Simulation summary

formula; system; theory; remark; thermodynamic charge transition level ε(+1/0) referenced to the GaN valence band maximum [eV]; E_C − E_t (+1/0, GaN) [eV]; ε(+1/0) − E_VBM, a-Si₃N₄ [eV]; separation between the amorphous Si₃N₄ conduction-band edge and the +1/0 trap level, E_C − E_t [eV]
H_i at the Si₃N₄/GaN interface for both polarities of GaN; Si₃N₄/GaN(0001̄) (N face) interface 2, 2.5 Å into the GaN, 1 N bonded at q = +1, 2 Ga bonded at q = -1; HSE06; "one site in one model; one charge is only metastable; the H stays a proton, with its electrons on the stack's own atoms; this method missed its lab check"; 3.37; -0.16; 3.10; 1.34